| Compound | Symmetry | Method | Electronic DOS g(E_F) [per eV per atom] |
|---|---|---|---|
| ordered Sr₁.₅Ca₁.₅Cd | P4/mmm, No. 123 | r2SCAN | 0.95 |
| Na₂Cu₇S₈ | R3̄m, No. 166 | r2SCAN | 0.412 |